## monoclinic RuLa2BaO7 in P21/c
r²SCAN results
remark: without LO-TO splitting
highest zone-center phonon: 698 cm⁻¹

## Ba2S3 in I41md, at 300 K
r2SCAN+rVV10 results
lattice thermal conductivity within one 100 nm grain (a): 0.82 W/(m K)
lattice thermal conductivity within one 100 nm grain (b): 0.82 W/(m K)
lattice thermal conductivity within one 100 nm grain (c): 0.45 W/(m K)